Computed values

AlTlBi2 in I-42d | PBEsol | volume: 35.9 A^3/atom
Sn2TaSe4Te2 in C2/m, -0.5% biaxial strain in the (001) plane | LDA | near-Fermi-level density of states (DOS, window half-width ≈ 0.2 eV): 0.428 states/eV per atom | strain-induced change in total energy: 0.236 meV/atom | average of the two in-plane principal stresses (tension taken as positive): -0.306 GPa
ScSbSe3 in P2_1/m | r²SCAN | hole effective mass (harmonic mean over directions): 0.585 m₀
SrTiO3 in R3c | evGW0@r2SCAN | calculated E_g^dir: 4.075 eV; vs observed: SrTiO3 (cubic perovskite, Pm-3m): smallest direct gap 3.75 eV (Γ-Γ)